With RPBE//r2SCAN+rVV10, we obtain for the etch step (*O)SiF3 + PF3(g) → *OPF2 + SiF4(g) (PF3 breaking the last Si-O back bond; once the site has reacted with 2 HF) on amorphous SiO2 with 4.1 OH per nm² (at the Si that starts bonded to F at 1.56, F at 1.57, F at 1.57 and O at 1.60 Å, whose 1.60 Å bond breaks, 1.45 nm² cell) (remark: r2SCAN+rVV10 missed its lab check on barriers; a higher saddle may lie on the way; one patch of a glass that a learned potential made; one site of one small amorphous model; the surface is metastable, as it has a lower form) an activation barrier relative to the adsorbed reactants of 1.77 eV, a TS energy relative to isolated reactants of 2.08 eV, a reverse activation energy relative to the adsorbed products of 1.44 eV and a largest forward energy span between any two states of the reaction profile, including desorption of 2.08 eV.
With r2SCAN+rVV10, we obtain for the reaction Si3H8(g) + H* → SiH3* + Si2H6(g) (exchange with a surface group; the molecule's Si atom gives one of its own H atoms to the leaving group, and takes the surface's) at a surface Si atom on H-covered Si(110) (1.25 nm² cell) (remark: not checked against measurements) an activation barrier relative to the adsorbed state of 1.78 eV, an ETS relative to separated reactants of 1.47 eV, a reverse activation energy from the adsorbed products of 1.81 eV and a maximum uphill energy along the full pathway through desorption, from any state to any later one of 1.78 eV.